First-principles data

We ran DD-PBE0 on HSE06 geometries on the Va_O defect in orthorhombic HfO₂ [Pca2₁, no. 29] (charge +1, spin 1/2, on the O site with 3 Hf at a mean 2.10 Å, about C1 symmetry, nucleus: O with 4 Hf at 2.12 to 2.29 Å, 2.12 Å from the atom with the most spin) (remark: the electron may be partly the host's own) and found that its ¹⁷O isotropic hyperfine coupling constant is -12.1 MHz, its anisotropic part b of the ¹⁷O hyperfine interaction (A∥ = a_iso + 2b) is -1.97 MHz, its quadrupolar coupling constant χ of oxygen-17 is -1.15 MHz and its local spin population from Voronoi analysis is 0.013 electrons.
When C on O's site next to interstitial Cu in alpha-quartz SiO2 [P3221] (charge +1, spin 1, about C1 symmetry, nucleus: O with 2 Si at 1.64 to 1.68 Å and 1 Cu at 2.05 Å, 2.6 Å from the atom with the most spin) is calculated with PBEsol on HSE06 geometries (remark: the ground state is unsure), the ¹⁷O isotropic hyperfine coupling constant is -21.8 MHz, the anisotropic part b of the ¹⁷O hyperfine interaction (A∥ = a_iso + 2b) is -6.83 MHz and the local spin population from Voronoi analysis is 0.085 electrons.
When the P_Al defect in corundum (Al₂O₃) (charge -1, spin 1/2, about C3 symmetry, nucleus: O with 3 Al at 1.78 to 1.88 Å, 2.62 Å from the atom with the most spin, mean of 3 alike) is calculated with PBEsol on HSE06 geometries, the ¹⁷O isotropic hyperfine coupling constant is -17.1 MHz, the anisotropic part b of the ¹⁷O hyperfine interaction (A∥ = a_iso + 2b) is -4.64 MHz, the quadrupolar coupling constant χ of oxygen-17 is 2.74 MHz and the local spin population from Voronoi analysis is 0.033 electrons.